First-principles data

RuPt₂NiGe₄ (Pm) (-1.5% strain applied along the [010] axis) was studied in GGA-PBEsol, where its longest Ru bond length in the first coordination shell equals 2.997 angstrom and its mean strain normal to the load axis equals 0.597 %. Within GGA-PBE, TiRuIr₂O₈ (Pmmm) is found to have a longest Ru bond length in the first coordination shell of 1.996 angstrom.